| crystal | symmetry | case | functional | remark | result |
|---|---|---|---|---|---|
| KLiS | P4/nmm, #129 | on the lattice of RbLiS | LDA | - | electron band mass 0.33 m0 |
| Pb3SnS2Se2 | Cmmm, #65 | - | rev-vdW-DF2 | without LO-TO splitting | maximum zone-center phonon frequency (no LO-TO splitting) 205 cm^-1 |
| TaNb2Au6Pb3 | Cmmm | on the lattice of TaNb2Au6Ga3 | r²SCAN | without LO-TO splitting | maximum zone-center phonon frequency (no LO-TO splitting) 237 cm^-1 |
| SrH2SnO2BrCl | Cm, #8 | - | r²SCAN | - | theoretical density 4.021 g cm⁻³; average nearest-neighbor distance 1.736 Å; a-axis length 11.46 Å; b-axis lattice constant 3.991 Å; c-axis lattice parameter 7.177 Å; β (conventional cell) 116.5 ° |